KCuWN2 [P-4m2] was studied in PET-OMat-S (machine-learned potential), where its atomic volume equals 17.0 Å3/atom.
trigonal Sn$_3$SeTe$_2$ [P$\bar{3}$m1] was studied in PBE (remark: without LO-TO splitting), where its top zone-centre optical mode equals 136 1/cm.
Within r2SCAN, GaAl3P3As [Pmm2] is found to have a calculated direct gap E$_g$,dir of 1.897 eV.
trigonal WCo$_2$ [P$\bar{3}$m1] was studied in LDA, where its calculated VBM–CBM gap equals 0.00 eV.
Within PET-MAD-S 1.6 (machine-learned potential), MgSiAs2 [Pna21] is found to have a lowest zone-center optical phonon frequency (negative if imaginary) of 65.68 1/cm.
Within PBEsol, orthorhombic NbWO$_4$ [Cmmm] (at 2 GPa) is found to have a density of electronic states g(E) within roughly 0.2 eV on either side of the Fermi level of 0.483 states/eV per atom.
trigonal In$_6$N$_5$P [P3m1] was studied in PBE (remark: doubtful: it includes the strain energy of another functional's geometry), where its formation energy from the elements equals 0.16 eV/atom.
KRb₃Ni₂O₄ [Amm2, no. 38] (under biaxial strain of -1.2% in the (001) plane) was studied in SevenNet-l3i5 (machine-learned potential), where its atomic volume equals 22.5 Å3/atom.
Zn4S3Se [Pm] was studied in HSE06@PBE, where its calculated VBM–CBM gap equals 2.99 eV.
Within PBE+D3(BJ), Mo₃ReS₄Se₄ [P3m1, trigonal] is found to have an a-axis lattice constant of 3.199 Å, a c of 24.70 Å, a mass per unit volume of 6.965 g/cm³, a mean NN distance of 2.440 Å, a minimum first-shell coordination distance d$_{min}$ of S of 2.367 Å and a longest S–X distance (X = first-shell neighbor) of 2.405 Å.
Within PBE, orthorhombic Cu$_5$AuSn$_2$ [Amm2] is found to have a density of electronic states g(E) within roughly 0.2 eV on either side of the Fermi level of 0.270 states/eV per atom.
monoclinic LuSc$_5$Ta$_2$O$_{14}$ [C2] (+1.2% biaxial strain in the (001) plane) was studied in PBEsol, where its electron effective mass m* equals 1.67 m0.
A7 Sb (+1% biaxial strain in the (0001) plane) was studied in SCAN, where its strain energy per atom equals 1.995 meV/atom and its ⟨σ$_∥$⟩ (tension positive) equals 1.056 GPa.
Measurements on GeO2 (P3121) find a band gap of 6.6 eV (hexagonal, quartz type). Within GW (G0W0 from PBE), alpha-quartz GeO$_2$ is found to have a calculated VBM–CBM gap of 5.70 eV.
orthorhombic AgAuSe [Cmme] was studied in PBE, where its formation energy from the elements equals -0.03 eV/atom.
Within rev-vdW-DF2, hexagonal W$_3$MoSe$_8$ [P$\bar{6}$m2] is found to have an electron effective mass m* of 0.54 m0.